Computed values

When the reaction AlBr2Cl* → AlBr2* + Cl* on Al/Sc-terminated Al3Sc(111) is calculated with harmonic transition-state theory on rev-vdW-DF2 (remark: this method missed its lab check on barriers), the lg(k_fwd/s⁻¹) at 200 °C is 10.4, the lg(k_fwd/s⁻¹) at 300 °C is 10.7, the lg(k_fwd/s⁻¹) at 400 °C is 11.0, the base-10 logarithm of the per-site reverse rate constant in s⁻¹ at 300 °C and unit coverages is 9.7 and the log10 of the reaction probability per incident gas molecule at 300 °C is 0.0. We ran harmonic transition-state theory on optB88-vdW//rev-vdW-DF2 on the elementary step BO* → B* + O* on the Al-terminated (110) surface of γ-phase TiAl (remark: the same calculation in rev-vdW-DF2 missed its lab check on barriers) and found that its lg(k_fwd/s⁻¹) at 200 °C is 3.4, its lg(k_fwd/s⁻¹) at 300 °C is 5.0, its lg(k_fwd/s⁻¹) at 400 °C is 6.1 and its base-10 logarithm of the per-site reverse rate constant in s⁻¹ at 300 °C and unit coverages is 2.1. When the reaction Ir(Cp)* + O* → Ir* + cyclo[CH(O)CHCHCHCH]* on Ir(211) is calculated with harmonic transition-state theory on optB88-vdW//rev-vdW-DF2 (remark: the same calculation in rev-vdW-DF2 missed its lab check on barriers; the saddle is only one stage's, and another may be higher; a much lower path may exist; DFT didn't follow the whole path), the log10 of the forward rate coefficient in s⁻¹ per surface site at 200 °C, for unit coverages of the reactants is -10.4, the log10 of the forward rate coefficient in s⁻¹ per surface site at 300 °C, for unit coverages of the reactants is -6.3, the log10 of the forward rate coefficient in s⁻¹ per surface site at 400 °C, for unit coverages of the reactants is -3.5 and the base-10 logarithm of the per-site reverse rate constant in s⁻¹ at 300 °C and unit coverages is 2.4. When the reaction CCHCHCHC* → CCHCHCC* + H* on Al/Co-terminated CoAl(110) is calculated with harmonic transition-state theory on r2SCAN+rVV10//rev-vdW-DF2 (remark: the same calculation in rev-vdW-DF2 missed its lab check on barriers; the energy of spin polarization is rev-vdW-DF2's; the slab's lower magnetic state isn't used), the lg(k_fwd/s⁻¹) at 200 °C is -4.2, the lg(k_fwd/s⁻¹) at 300 °C is -1.1 and the lg(k_fwd/s⁻¹) at 400 °C is 1.0. When formation of cyclo[C(CHCH)CCHCHCH]* and H* from cyclo[C(CHCH)CHCHCHCH]* on the Rh(211) facet is calculated with harmonic transition-state theory on RPBE//rev-vdW-DF2, the lg(k_fwd/s⁻¹) at 200 °C is 4.8, the lg(k_fwd/s⁻¹) at 300 °C is 6.3, the lg(k_fwd/s⁻¹) at 400 °C is 7.4 and the base-10 logarithm of the per-site reverse rate constant in s⁻¹ at 300 °C and unit coverages is 7.3. When the reaction Mo(HN(CH3)2)(N(CH3)2)(NH)* → Mo(N(CH3)2)(NH)* + HN(CH3)2* on Mo/N-terminated β-Mo2N(001) is calculated with harmonic transition-state theory on rev-vdW-DF2 (remark: this method missed its lab check on barriers; the barrier may be too low, as DFT didn't follow the whole path), the lg(k_fwd/s⁻¹) at 200 °C is 5.0, the lg(k_fwd/s⁻¹) at 300 °C is 6.7, the lg(k_fwd/s⁻¹) at 400 °C is 7.9 and the base-10 logarithm of the per-site reverse rate constant in s⁻¹ at 300 °C and unit coverages is 3.7. We ran harmonic transition-state theory on rev-vdW-DF2 on the formation of 2 CH3CC* from CH3C(C)C(C)CH3* on the Ru/Si termination of CsCl-type RuSi(110) (remark: this method missed its lab check on barriers) and found that its lg(k_fwd/s⁻¹) at 200 °C is -4.9, its lg(k_fwd/s⁻¹) at 300 °C is -1.5, its lg(k_fwd/s⁻¹) at 400 °C is 0.9 and its base-10 logarithm of the per-site reverse rate constant in s⁻¹ at 300 °C and unit coverages is 4.3. When MoOBr(ads) → MoO(ads) + Br(ads) on the Mo(111) surface is calculated with harmonic transition-state theory on optB88-vdW//rev-vdW-DF2 (remark: the same calculation in rev-vdW-DF2 missed its lab check on barriers), the lg(k_fwd/s⁻¹) at 200 °C is 9.0, the lg(k_fwd/s⁻¹) at 300 °C is 9.7, the lg(k_fwd/s⁻¹) at 400 °C is 10.2 and the base-10 logarithm of the per-site reverse rate constant in s⁻¹ at 300 °C and unit coverages is 8.6. We ran harmonic transition-state theory on r2SCAN+rVV10//rev-vdW-DF2 on the reaction Ru(dmpd)2* + O* → Ru(dmpd)* + CH3C(CH2)CHC(CH2)(CH3)O* on Ru(10-15) (dmpd: 2,4-dimethylpentadienyl) (remark: the same calculation in rev-vdW-DF2 missed its lab check on barriers; a much lower path may exist; only an estimate, as no saddle converged) and found that its log10 of the forward rate coefficient in s⁻¹ per surface site at 200 °C, for unit coverages of the reactants is -16.8, its log10 of the forward rate coefficient in s⁻¹ per surface site at 300 °C, for unit coverages of the reactants is -11.2, its log10 of the forward rate coefficient in s⁻¹ per surface site at 400 °C, for unit coverages of the reactants is -7.4 and its base-10 logarithm of the per-site reverse rate constant in s⁻¹ at 300 °C and unit coverages is -14.9. When the surface reaction SiICH2CHCH2_ads → SiCH2CHCH2_ads + I_ads on CoSi(100), Co/Si termination is calculated with harmonic transition-state theory on r2SCAN+rVV10//rev-vdW-DF2 (remark: the same calculation in rev-vdW-DF2 missed its lab check on barriers; the slab's lower magnetic state isn't used), the lg(k_fwd/s⁻¹) at 200 °C is 8.3, the lg(k_fwd/s⁻¹) at 300 °C is 9.0, the lg(k_fwd/s⁻¹) at 400 °C is 9.5 and the base-10 logarithm of the per-site reverse rate constant in s⁻¹ at 300 °C and unit coverages is 11.9. When the surface reaction WCl2(ads) + H(ads) → WCl(ads) + HCl(ads) on W(110) is calculated with harmonic transition-state theory on rev-vdW-DF2 (remark: this method missed its lab check on barriers; only an estimate, as no saddle converged), the log10 of the forward rate coefficient in s⁻¹ per surface site at 200 °C, for unit coverages of the reactants is -13.9, the log10 of the forward rate coefficient in s⁻¹ per surface site at 300 °C, for unit coverages of the reactants is -8.6, the log10 of the forward rate coefficient in s⁻¹ per surface site at 400 °C, for unit coverages of the reactants is -5.0 and the base-10 logarithm of the per-site reverse rate constant in s⁻¹ at 300 °C and unit coverages is 10.8. We ran harmonic transition-state theory on optB88-vdW//rev-vdW-DF2 on the loss of one Cl atom from adsorbed SiCl2CH3 to the Ni/Si-terminated NiSi(111) surface, leaving SiClCH3* and Cl* (remark: the same calculation in rev-vdW-DF2 missed its lab check on barriers) and found that its lg(k_fwd/s⁻¹) at 200 °C is 9.7, its lg(k_fwd/s⁻¹) at 300 °C is 10.2, its lg(k_fwd/s⁻¹) at 400 °C is 10.6 and its base-10 logarithm of the per-site reverse rate constant in s⁻¹ at 300 °C and unit coverages is 5.9.